crystal; symmetry; case; functional; remark; result
monoclinic ZrO2; P2_1/c; C substitutional on O neighboring a Ge substitutional on Zr, charge +1, spin 1/2, on the O site with 4 Zr at a mean 2.21 Å, about C1 symmetry, nucleus: O with 3 Zr at 2.01 to 2.16 Å, 3.11 Å from the atom with the most spin; r²SCAN on HSE06 geometries; "this charge is never the stable one; in a test radical the isotropic part was over 25% off the all-electron value"; "isotropic ¹⁷O hyperfine coupling a -4.65 MHz; axial ¹⁷O hyperfine coupling b (A∥ = a + 2b) -2.49 MHz"
HfO2; Pca2_1; La substitutional on Hf neighboring a vacant O site, charge 0, spin 1/2, on the O site with 3 Hf at a mean 2.10 Å, about C1 symmetry, nucleus: O with 4 Hf at 2.04 to 2.25 Å, 5.47 Å from the atom with the most spin; r²SCAN on HSE06 geometries; "the electron may be partly the host's own; in a test radical the isotropic part was over 25% off the all-electron value"; "isotropic ¹⁷O hyperfine coupling a -9.12 MHz; axial ¹⁷O hyperfine coupling b (A∥ = a + 2b) -1.60 MHz"
sapphire (Al2O3); -; F substitutional on O neighboring a Zn substitutional on Al, charge -1, spin 1/2, about C1 symmetry, nucleus: O with 4 Al at 1.86 to 1.98 Å, 3.17 Å from the atom with the most spin; DD-PBE0 on HSE06 geometries; this charge is never the stable one; "isotropic ¹⁷O hyperfine coupling a -100 MHz; axial ¹⁷O hyperfine coupling b (A∥ = a + 2b) -5.99 MHz; quadrupole coupling eQVzz/h of ¹⁷O 2.28 MHz; net spin on the atom (in its Voronoi cell) 0.073 electrons"
MgO; Fm-3m; Ti on Mg's site next to interstitial H, charge 0, spin 1/2, about Cs symmetry, nucleus: O with 5 Mg at 2.11 to 2.12 Å and 1 Ti at 2.18 Å, 2.18 Å from the atom with the most spin; HSE06; -; "isotropic ¹⁷O hyperfine coupling a 1.60 MHz; axial ¹⁷O hyperfine coupling b (A∥ = a + 2b) -2.41 MHz; quadrupole coupling eQVzz/h of ¹⁷O -0.67 MHz; field-gradient asymmetry η 0.53; net spin on the atom (in its Voronoi cell) 0.019 electrons; net p spin on the atom (in its PAW sphere) 0.004 electrons"
rutile TiO2; -; Ru substitutional on Ti, charge -1, spin 1/2, about D2h symmetry, nucleus: O with 2 Ti at 1.86 to 1.94 Å and 1 Ru at 2.05 Å, 2.05 Å from the atom with the most spin, mean of 4 alike; HSE06; -; "isotropic ¹⁷O hyperfine coupling a -0.24 MHz; axial ¹⁷O hyperfine coupling b (A∥ = a + 2b) -2.62 MHz; quadrupole coupling eQVzz/h of ¹⁷O -3.48 MHz; field-gradient asymmetry η 0.60; net spin on the atom (in its Voronoi cell) 0.013 electrons; net p spin on the atom (in its PAW sphere) 0.006 electrons"
monoclinic Ga2O3; -; C substitutional on O neighboring a Mg substitutional on Ga, charge 0, spin 1/2, on the O site with 3 Ga at a mean 1.91 Å and the Ga site with 6 O at a mean 2.00 Å, about C1 symmetry, nucleus: O with 3 Ga at 1.84 to 1.91 Å, 2.94 Å from the atom with the most spin; r²SCAN on HSE06 geometries; in a test radical the isotropic part was over 25% off the all-electron value; "isotropic ¹⁷O hyperfine coupling a -22.0 MHz; axial ¹⁷O hyperfine coupling b (A∥ = a + 2b) -4.60 MHz"
HfZrO4; Pc; Al on Zr's site next to Y on Hf's site, polar orthorhombic phase, Hf and Zr in alternate (001) planes, charge -1, spin 1/2, about C1 symmetry, nucleus: O with 1 Al at 2.00 Å, 1 Zr at 2.06 Å and 1 Hf at 2.17 Å, 2.47 Å from the atom with the most spin; r²SCAN on HSE06 geometries; "this charge is never the stable one; in a test radical the isotropic part was over 25% off the all-electron value"; "isotropic ¹⁷O hyperfine coupling a -28.7 MHz; axial ¹⁷O hyperfine coupling b (A∥ = a + 2b) -20.8 MHz"
A-type La2O3; -; Co substitutional on La, charge -2, spin 1, about C1 symmetry, nucleus: O with 1 Co at 2.29 Å and 5 La at 2.54 to 2.84 Å, 2.29 Å from the atom with the most spin; PBEsol on HSE06 geometries; -; "isotropic ¹⁷O hyperfine coupling a -13.6 MHz; axial ¹⁷O hyperfine coupling b (A∥ = a + 2b) -5.19 MHz; quadrupole coupling eQVzz/h of ¹⁷O -1.47 MHz; net spin on the atom (in its Voronoi cell) 0.058 electrons"